Calculated properties

| Formula | Case | Theory | Remark | Result |
|---|---|---|---|---|
| 4H-SiC | Ti interstitial, 4H polytype, charge +2, spin 1, about C3v symmetry, nucleus: Ti with 6 C at 2.09 to 2.34 Å and 6 Si at 2.22 to 2.53 Å, part of the defect and with the most spin | DD-PBE0 on HSE06 geometries | - | net spin on the atom (in its Voronoi cell) 1.096 electrons |
| near-interface Si dangling bond (back bonds: 2 Si, 1 O) in Al2O3 on Si(001) | 0.6 Å into the Si from interface 1, the upper (001) face of Si against Al2O3, total charge 0, reaction: Si-H + HF → Si-F + H2 | RPBE | one path at one site in one model; not checked against measurements | energy of the initial state relative to the neutral passivated site alone and HF in the gas 0.08 eV; energy of the transition state relative to the neutral passivated site alone and HF in the gas 1.49 eV; energy of the final state relative to the neutral passivated site alone and HF in the gas 0.25 eV; reaction energy from separated reactants to separated products -0.84 eV |
| amorphous Al2O3 surface with an OH density of 7.2 nm⁻² | reaction O-[C4H12NSi]* + Mo(NtBu)2(NMe2)2 → O-Mo(NtBu)2(NMe2)* + [C4H12NSi]NMe2 (Mo(NtBu)2(NMe2)2 = bis(tert-butylimido)bis(dimethylamido)molybdenum) at a full inhibitor layer of bis(dimethylamino)dimethylsilane (bound by SiMe2(NMe2)2 + H* → SiC4H12N* + C2H7N; 1.8 per nm²), simulation cell cross-section 1.11 nm² | r²SCAN+rVV10 | not checked against measurements; a higher saddle may lie on the way; an unconfirmed saddle; crowded by its periodic images; one patch of a glass that a learned potential made; the slab has a lower form | activation barrier (from the adsorbed state) 3.43 eV |
| a-InGaO (In:Ga = 1:5) | O atom (bonded to 1 In and 2 Ga; 2.89 Å from the defect) at an O vacancy (charge +2; the missing O was bonded to 4 Ga; nearest metals Ga at 2.2 Å, Ga at 2.2 Å, Ga at 2.5 Å, Ga at 2.7 Å and Ga at 3.5 Å) | r2SCAN | not checked against measurements; a learned potential made the glass; without the cell's charged background, about 0.2 eV higher per unit of positive charge; with the core hole its sign may differ | initial-state O 1s binding-energy shift (relative to its element's mean in the defect-free film) 0.70 eV; initial-state O 1s binding-energy shift (relative to the same atom without the defect) 0.60 eV |
| a-Ga-Zn-O (Ga:Zn = 1:2) containing an H_i defect | model 4 (156 atoms/cell) | HSE06 (relaxed in HSE06) | a learned potential made the glass; the activation energy is too high, to judge by measurements | long-range migration barrier from the deepest site (charge +1) 1.44 eV |
| bare TiN(100) | reaction MoO2Cl2 → MoO2Cl* + Cl* at a full inhibitor layer of thiophene (bound by thiophene → C4H3S* + ½ H2; 3.9 per nm²), 1.78 nm² cell | rev-vdW-DF2//r²SCAN+rVV10 | not checked against measurements; its electronic state is in doubt; other bonds change too | reaction energy (from the separated reactants to the adsorbed products) -1.61 eV |
| 4-layer WSe2 slab with the stacking sequence AbA BcB CbC BcB | stacking order: bottom → top, anions: uppercase | HSE06 on r²SCAN+rVV10 geometries | not checked against measurements | calculated band gap 1.66 eV |
| I atom transfer from adsorbed CH3I to the Si-terminated NiSi2(111) surface, leaving CH3* | - | rev-vdW-DF2 | not checked against measurements | reaction energy (each species adsorbed separately) -1.91 eV |